## non-crystalline InGaZnO4 formed by cooling at 270 kelvin per picosecond, O atom (bonded to 2 In, 1 Ga and 1 Zn; to 1 In, 1 Ga and 1 Zn without the defect; 3.74 Å from the defect) at an O vacancy holding two H (charge +2; as one H on metal and a hydroxyl; the missing O was bonded to 3 Zn; nearest metals Zn at 1.8 Å, Zn at 2.2 Å, Zn at 2.5 Å, Zn at 3.2 Å and In at 3.7 Å)
DFT-r2SCAN results
remark: such values missed their lab check; a learned potential made the glass
¹⁷O quadrupolar coupling constant C_Q: 1.87 MHz
electric-field-gradient (EFG) asymmetry η: 0.15